Computed values

Within PBEsol, the (001) diamond cubic silicon surface (10.9 Å film, hydrogen-capped) is found to have a surface formation energy with respect to the bulk and H$_{2}$ molecules of 0.491 J/m2.

Within WC, the (110) surface of orthorhombic tridymite (SiO2) (C2221) (4.4 Å film) (remark: doubtful: it includes the strain energy of another functional's geometry) is found to have a surface energy of 0.53 J/m2. Experiment gives SiO2 (phase not stated) a mean surface energy of 0.3 J/m².

the (11$\bar{2}$0) Cu$_{2}$ZrWO$_{6}$ surface (R$\bar{3}$) (7.8 Å film) was studied in PBEsol, where its CBM depth below vacuum equals 4.63 eV.

Within PBE, the (11$\bar{2}$0) SrInAl$_{2}$Sb surface (P3m1) (4.5 Å film) is found to have a CBM depth below vacuum of 3.42 eV.

the (11$\bar{2}$0) InGaAs$_{2}$ surface (P3m1) (8.3 Å film) was studied in HSE06, where its computed smallest valence-to-conduction band gap at the same k-point equals 1.887 eV. In the lab, bulk Ga0.5In0.5As (alloy, F-43m) shows a band gap of 0.75 eV.

The (11-20) surface of TlAlSSe (R3m) (3.7 Å film) was studied in PBE (remark: doubtful: it includes the strain energy of another functional's geometry), where its surface energy equals -0.03 J/m2.

The (100) surface of PtPd (C2/m) (9.1 Å film) was studied in PBE, where its electronic density of states near the Fermi level (within about 0.2 eV) equals 2.174 states/eV per atom.

the (110) face-centered cubic iridium surface (4.1 Å film) was studied in PBE, where its electronic density of states near the Fermi level (within about 0.2 eV) equals 1.670 states/eV per atom.

Within r2SCAN+rVV10, the Br_{Se} defect (site 1 of 4) in Pt3TeSSe4 (#8) (1 in every 12 substituted) is found to have an electronic density of states near the Fermi level (within about 0.4 eV) of 0.288 states/eV per atom.

Within LAK, the (010) Bi$_{3}$SbSeTe$_{5}$ surface (Cm) (6.5 Å film) (remark: doubtful: the cells may differ in a second way, such as a distortion that only some of them made, so their differences needn't come from the stated change) is found to have an ionisation energy of 4.63 eV.

A neutral O vacancy (next to 1 Pb and 2 Ti) in PbTi3O8 (Cmmm) (24-atom cell, from the pure elements) was studied in PBEsol, where its formation enthalpy equals 1.58 eV.

A neutral tellurium-site vacancy (VTe) (site 3 of 3) in SnGe$_{2}$Te$_{3}$ (Cm) (24-atom cell) was studied in PBE, where its average nearest-neighbor outward relaxation at the defect site equals -0.147 Å and its maximum displacement of a host atom from its unrelaxed position equals 0.493 Å.

Within HSE06@PBE, Al2AsP (P-4m2) is found to have a computed largest eigenvalue gap in the neighborhood of the Fermi level of 1.942 eV and a computed HOMO-LUMO gap of 1.942 eV.

The (010) surface of CoAs2 (P21/c) (8.7 Å film) was studied in r2SCAN+rVV10 (remark: doubtful: it includes the strain energy of another functional's geometry), where its surface energy equals 1.61 J/m2.

Within PBEsol, the (11-20) surface of Cd4HgSSe4 (R3m) (8.6 Å film) is found to have an ionisation energy of 5.65 eV.

Within r²SCAN, fluorine incorporated on the oxygen sublattice (FO) (site 4 of 8) in Mg$_{3}$ZnO$_{4}$ (Cm) (12.5% F) is found to have a computed largest eigenvalue gap in the neighborhood of the Fermi level of 2.317 eV and a computed HOMO-LUMO gap of 0.000 eV.

Antimony incorporated on the molybdenum sublattice (SbMo) in MoC (molybdenum monocarbide) (P6$_{3}$/mmc) (1 in 18) was studied in optB86b-vdW (remark: doubtful: it includes the strain energy of another functional's geometry), where its ΔE$_{sub}$ equals 5.10 eV.

Within LDA+U, vanadium incorporated on the silicon sublattice (site 1 of 2) in BiSi$_{2}$NbO$_{8}$ (I$\bar{4}$m2) (1 in 6) is found to have a total magnetization of the cell of 1.001 μ_B and a maximum local spin moment of 0.565 μ_B.

The (110) surface of GeSi3 (Pmma) (6.9 Å film, hydrogen-capped) was studied in r²SCAN, where its CBM depth below vacuum equals 3.48 eV.

Ca4CdO5 (Immm) was studied in PBEsol (remark: doubtful), where its directionally averaged hole effective mass (harmonic mean) equals 1.458 m_e.

Within PBEsol, the (001) orthorhombic stannous fluoride surface (12.4 Å film) (remark: doubtful: the cells may differ in a second way, such as a distortion that only some of them made, so their differences needn't come from the stated change) is found to have a computed VBM–CBM gap of 3.42 eV.

Within PBE, neutral antisite silicon on the germanium sublattice (SiGe) (site 3 of 4) in Ge$_{4}$SnSiN$_{8}$ (P1) (28-atom cell, from the pure elements) is found to have a formation enthalpy of -2.28 eV.

AgCuAl$_{3}$ (P3m1) was studied in WC, where its electronic density of states near the Fermi level (within about 0.4 eV) equals 0.299 states/eV per atom.

the (110) zinc-blende gallium phosphide surface (F$\bar{4}$3m) (17.3 Å film) was studied in GLLB-SC, where its computed VBM–CBM gap equals 1.96 eV. As measured, bulk GaP (zinc blende, F-43m) has a band gap of 2.26 eV (indirect).

the (11$\bar{2}$0) Ta$_{2}$BP surface (R$\bar{3}$m) (6.7 Å film) was studied in PBE (remark: doubtful: it includes the strain energy of another functional's geometry), where its surface energy equals 2.51 J/m2.

A neutral nitrogen-site vacancy (VN) in In$_{4}$NPAs$_{2}$ (P1) (32-atom cell) was studied in PBE, where its average nearest-neighbor outward relaxation at the defect site equals 0.132 Å and its maximum displacement of a host atom from its unrelaxed position equals 0.639 Å.

Within PET-MAD-S 1.6 (machine-learned potential), niobium incorporated on the antimony sublattice (NbSb) in LaSbTe (Cmme) (under +0.8% of biaxial strain in the (110) plane (on the ordered crystal's own axes), 1 in 8) is found to have a ΔE$_{sub}$ of 3.38 eV.

Within PBEsol, Bi$_{4}$Se$_{4}$I$_{3}$Br (Pm) is found to have a m$_{e}$* of 0.27 m_e.

Within MACE-MPA-0 (machine-learned potential), a two-dimensional (2D) nanosheet of NbSTe3W is found to have an E$_{mix}$ (reference: NbWS$_{4}$ and NbWTe$_{4}$ sheets of the same type) of 25.28 meV per atom.

PdPtGe (P1) was studied in r²SCAN, where its cell length a equals 3.623 Å, its length of lattice vector b equals 6.581 Å and its lattice constant c equals 6.616 Å.

Within PBE0@PBE, the (010) Pb$_{2}$SnS$_{2}$Se surface (Cm) (6.4 Å film) is found to have a computed smallest valence-to-conduction band gap at the same k-point of 1.992 eV.

Si$_{5}$Ge$_{3}$ (P1) was studied in GFN1-xTB (tight binding), where its volume equals 21.0 Å³ per atom.